## Ca2CoNiO2 (space group I-42m)
optB88-vdW results
density of states within about 0.4 eV of the Fermi energy: 0.485 states/eV per atom
electron spin polarization in an energy window around EF: -80.67 %
max. atomic spin moment ms: 0.891 μB

## La5SiTe4 (space group I4/m), barium dopant on a lanthanum site (Ba_La) (next to 2 Si and 4 Te), 1 in 20
HSE12s results
density of states within about 0.4 eV of the Fermi energy: 0.438 states/eV per atom

## 2H-NbSe2, germanium dopant on a selenium site (Ge_Se), 1 in 16
HISS results
remark: doubtful: the cells may differ in a second way, such as a distortion that only some of them made, so their differences needn't come from the stated change
density of states within about 0.4 eV of the Fermi energy: 0.358 states/eV per atom

## Au-Ni-Bi compound AuNiBi (space group F-43m), silver dopant on a nickel site (Ag_Ni), 1 in 8
BLYP results
density of states within about 0.4 eV of the Fermi energy: 0.491 states/eV per atom